Simulation summary

crystal; symmetry; functional; formation enthalpy [eV/atom]
tetragonal ordered NbNiSi0.25Ge0.75; I4mm; PBEsol; -0.58